Calculated properties

DFT (PBEsol) run on GeC3 (P-4m2) (remark: doubtful: the cell and its end members may not have kept one structure) finished: energy of mixing from C and Ge in the Fd-3m structure = 835.8 meV/atom